Calculated properties

We ran LC-ωPBE-D3(BJ)/SMD//B3LYP-D4 on the Si-N bond-breaking reaction in wet etching of silicon nitride by aqueous HF plus H3O⁺ (cluster model Si(NH2)3-NH2) (3 further explicit waters, etchant at 1 mol/L, its parts already together, associative path) (remark: this method missed its lab check; ωB97M-V's Si-N barriers are far below those from measured etch rates) and found that its Gibbs free energy of activation ΔG‡ at 25 °C for the greatest climb from the reactants or any previously reached minimum is 34.6 kJ/mol and its decadic logarithm of the Eyring–Polanyi rate per bond in s⁻¹ at 25 °C with the pre-formed etchant complex at 1 mol dm⁻³ is 6.7. When Sn–O bond cleavage in the tin silicate cluster model Sn(OH)3–OSi(OH)3 by HF with H3O⁺ in aqueous solution (3 further explicit waters, etchant at 1 mol/L, its parts already together, a path on which the metal first binds the new group) is calculated with ωB97M-V/SMD//B3LYP-D4 (remark: this method missed its lab check; the metal has fewer neighbors than in many solids, so may react far more easily than its film; the metal may hold too few waters; ωB97M-V's barriers on metals are below measured ones; forms with a further bridge, which can be much lower, were left out), the Gibbs free energy of activation ΔG‡ at 25 °C for the greatest climb from the reactants or any previously reached minimum is 71.2 kJ/mol and the decadic logarithm of the Eyring–Polanyi rate per bond in s⁻¹ at 25 °C with the pre-formed etchant complex at 1 mol dm⁻³ is 0.3. When the aqueous scission of the yttrium–oxygen bond in Y(OH)F(H2O)-OY(OH)2(H2O) (a molecular model for Y2O3) by HF in the presence of H3O⁺ (3 further explicit waters, etchant at 1 mol/L, its parts already together, a path on which the metal first binds the new group) is calculated with PBE0-D3(BJ)/SMD//B3LYP-D4 (remark: this method missed its lab check; rough, as its top isn't a saddle; the metal has fewer neighbors than in many solids, so may react far more easily than its film; the metal may hold too few waters; ωB97M-V's barriers on metals are below measured ones; forms with a further bridge, which can be much lower, were left out), the Gibbs free energy of activation ΔG‡ at 25 °C for the greatest climb from the reactants or any previously reached minimum is 39.7 kJ/mol and the decadic logarithm of the Eyring–Polanyi rate per bond in s⁻¹ at 25 °C with the pre-formed etchant complex at 1 mol dm⁻³ is 5.8. We ran LC-ωPBE-D3(BJ)/SMD//B3LYP-D4 on the breaking of the Si-O bond in a cluster model of SiO2, Si(OSiH3)2(OH)-OSiH3, on reaction with F⁻ in the aqueous phase (3 further explicit waters, etchant at 1 mol/L, associative path) (remark: this method missed its lab check) and found that its Gibbs free energy of activation ΔG‡ at 25 °C for the greatest climb from the reactants or any previously reached minimum is 84.8 kJ/mol and its lg(k/s⁻¹) per bond from Eyring theory at 25 °C and c(etchant) = 1 mol/L is -2.1. We ran ωB97M-V/SMD//B3LYP-D4 on the aqueous cleavage of the Si-H bond of Si(SiH3)3-H (a cluster model of silicon) by water (helped by F⁻) (3 further explicit waters, etchant at 1 mol/L, associative path) (remark: this method missed its lab check) and found that its Gibbs free energy of activation ΔG‡ at 25 °C for the greatest climb from the reactants or any previously reached minimum is 130.6 kJ/mol, its lg(k/s⁻¹) per bond from Eyring theory at 25 °C and c(etchant) = 1 mol/L is -10.1 and its log k2 (Eyring, per bond, k2 in M⁻¹ s⁻¹, 25 °C, infinite dilution) is -10.1. We ran PBE0-D3(BJ)/SMD//B3LYP-D4 on the breaking of the Si–O bond by aqueous HF plus H3O⁺ in a Si(NH2)3-OSiH3 cluster representing silicon oxynitride (3 further explicit waters, etchant at 1 mol/L, its parts already together, an alternative to the lowest path found, associative path) (remark: this method missed its lab check) and found that its Gibbs free energy of activation ΔG‡ at 25 °C for the greatest climb from the reactants or any previously reached minimum is 100.7 kJ/mol. When the aqueous cleavage of the Si-O bond of Si(CH=CH2)(OH)2-OSiH3 (a cluster model of a low-k film or a silane's monolayer) by water (helped by H3PO4) (3 further explicit waters, etchant at 1 mol/L, associative path) is calculated with r²SCAN-D4/SMD//B3LYP-D4 (remark: this method missed its lab check), the Gibbs free energy of activation ΔG‡ at 25 °C for the greatest climb from the reactants or any previously reached minimum is 72.7 kJ/mol and the lg(k/s⁻¹) per bond from Eyring theory at 25 °C and c(etchant) = 1 mol/L is 0.0. When the aqueous cleavage of the Ge-Ge bond of GeF3-GeH3 (a cluster model of germanium) by HF2⁻ (3 further explicit waters, etchant at 1 mol/L, associative path) is calculated with LC-ωPBE-D3(BJ)/SMD//B3LYP-D4 (remark: this method missed its lab check; B3LYP-D4 and ωB97M-V disagree, so the saddle may be misplaced; ωB97M-V's barriers for Ge and SiGe are far above those from measured etch rates), the Gibbs free energy of activation ΔG‡ at 25 °C for the greatest climb from the reactants or any previously reached minimum is 146.8 kJ/mol and the lg(k/s⁻¹) per bond from Eyring theory at 25 °C and c(etchant) = 1 mol/L is -12.9. When HF-mediated hydrolytic cleavage of the Si–F bond of SiH3-F in water (3 further explicit waters, etchant at 1 mol/L, associative path) is calculated with ωB97M-V/C-PCM//B3LYP-D4 (remark: this method missed its lab check), the Gibbs free energy of activation ΔG‡ at 25 °C for the greatest climb from the reactants or any previously reached minimum is 67.7 kJ/mol and the lg(k/s⁻¹) per bond from Eyring theory at 25 °C and c(etchant) = 1 mol/L is 0.9. When aqueous-phase H2O2 oxidation of the Si-H bond in SiH2F-H (3 further explicit waters, etchant at 1 mol/L, an alternative to the lowest path found, multistep oxidation) is calculated with ωB97M-V/SMD//B3LYP-D4 (remark: this method missed its lab check; rough, as a constrained structure stands in for a saddle), the Gibbs free energy of activation ΔG‡ at 25 °C for the greatest climb from the reactants or any previously reached minimum is 106.0 kJ/mol. When the aqueous cleavage of the Si-Ge bond of Si(GeH3)(OH)2-GeH3 (a cluster model of SiGe) by HF with H3O⁺ (3 further explicit waters, etchant at 1 mol/L, its parts already together, associative path) is calculated with r²SCAN-D4/SMD//B3LYP-D4 (remark: this method missed its lab check; ωB97M-V's barriers for Ge and SiGe are far above those from measured etch rates), the Gibbs free energy of activation ΔG‡ at 25 °C for the greatest climb from the reactants or any previously reached minimum is 73.5 kJ/mol and the decadic logarithm of the Eyring–Polanyi rate per bond in s⁻¹ at 25 °C with the pre-formed etchant complex at 1 mol dm⁻³ is -0.1. When aqueous acid attack by H3O⁺ on cluster-modeled GaN (GaCl2(H2O)-NH2) with hydrolytic Ga-N bond rupture (3 further explicit waters, etchant at 1 mol/L, hydrolysis) is calculated with LC-ωPBE-D3(BJ)/SMD//B3LYP-D4 (remark: this method missed its lab check; the metal has fewer neighbors than in many solids, so may react far more easily than its film; the metal may hold too few waters; ωB97M-V's barriers on metals are below measured ones), the Gibbs free energy of activation ΔG‡ at 25 °C for the greatest climb from the reactants or any previously reached minimum is 64.2 kJ/mol and the lg(k/s⁻¹) per bond from Eyring theory at 25 °C and c(etchant) = 1 mol/L is 1.5.